{"formula": "ZnTi2Ge3", "sg": "Amm2, no. 38", "xc": "DFT (LDA)", "remark": "doubtful: it includes the strain energy of another functional's geometry", "heat of formation [eV/atom]": -0.48}
{"formula": "AlHgZn2Sr2", "sg": "P-6m2, no. 187", "xc": "SG4", "heat of formation [eV/atom]": -0.26}
{"formula": "γ-InSe", "sg": "R3m", "case": "sheet, 1 layer", "xc": "r2SCAN+D4", "heat of formation [eV/atom]": -0.63}
{"formula": "ordered Ba0.75Ca0.25O", "sg": "Pm-3m, no. 221", "xc": "DFT (LDA)", "heat of formation [eV/atom]": -2.89}
{"formula": "Sc3HfO6", "sg": "P21/m", "xc": "DFT-r2SCAN", "heat of formation [eV/atom]": -3.66}
{"formula": "Au2Sc2Mg", "sg": "P4/mbm, no. 127", "xc": "DFT-r2SCAN", "heat of formation [eV/atom]": -0.76}
{"formula": "Cd2Zn2Pt4La3", "sg": "Imm2, no. 44", "xc": "PET-OMAD-S (machine-learned potential)", "heat of formation [eV/atom]": -0.80}
{"formula": "InPd4Sb3", "sg": "Imm2", "xc": "N12", "heat of formation [eV/atom]": -0.47}
{"formula": "Hg6Cd3ZnS4Te6", "sg": "Pm, no. 6", "xc": "DFT-PBEsol", "heat of formation [eV/atom]": -0.27}
{"formula": "Rh4MgSe8", "sg": "F-43m, no. 216", "xc": "DFT-r2SCAN", "heat of formation [eV/atom]": -0.57}
{"formula": "AgNiCa2C", "sg": "P4/mmm, no. 123", "xc": "DFT-HSE06", "heat of formation [eV/atom]": -0.09}
{"formula": "AlGa4N2P3", "sg": "R3m, no. 160", "xc": "PET-OMAD-S (machine-learned potential)", "heat of formation [eV/atom]": -0.32}